First-principles data

When CuCd3 (#194) (face: (0 0 1)) is calculated with a learned potential, on slabs that it relaxed and DFT didn't, the mean surface energy of the equilibrium shape, from slabs that a learned potential relaxed and DFT didn't is 0.96 J/m², the share of the equilibrium shape on its main form of face, from slabs that a learned potential relaxed and DFT didn't is 30 %, the flatness of the equilibrium shape, from slabs that a learned potential relaxed and DFT didn't is 1, the elongation of the equilibrium shape, from slabs that a learned potential relaxed and DFT didn't is 1.12, the sphericity of the equilibrium shape, from slabs that a learned potential relaxed and DFT didn't is 0.96 and the share of the equilibrium shape on {001}, from slabs that a learned potential relaxed and DFT didn't is 7 %.
We ran r2SCAN+rVV10 on a (001)-oriented surface of Ba2Ru3ZnP4 (#129) (another cut) and found that its surface energy is 1.22 J/m2.